With rev-vdW-DF2, we obtain for the reaction Si3H8* → SiH3SiH2* + SiH3* on Si-terminated CoSi2(111) precovered with 3.4 acac per nm² (1.49 nm² cell, acac: acetylacetonate) (remark: the layer has a lower arrangement that the search missed; the barrier may be too low, as DFT didn't follow the whole path) a Si-Si distance in the transition state (breaking bond) of 2.89 Å, a magnitude of the transition state's imaginary frequency (rigid slab) of 157 cm-1, a net Bader charge on the adsorbate in the transition state of -0.36 e and a zero-point correction to the forward barrier of -0.04 eV.